Computed values

1. a-InGaZnO$_{4}$ at a low density of 4.75 g/cm³, Zn atom (neighbours O at 1.89, 1.90 and 2.04 Å; nearest metal In at 2.83 Å; 1.87 Å from the defect) at an O vacancy (charge +1; the missing O was bonded to 1 In, 1 Ga and 1 Zn; nearest metals Zn at 1.9 Å, In at 2.1 Å, Ga at 2.1 Å, Ga at 3.1 Å and Zn at 3.7 Å): LAK on r2SCAN geometries (remark: a learned potential made the glass; this form is never the stable one in HSE06) spin-up minus spin-down s-electron count in the atomic PAW sphere 0.014 electrons, p component of the local spin magnetization in the PAW sphere 0.021 electrons, spin-up minus spin-down d occupation in the atom's PAW sphere 0.013 electrons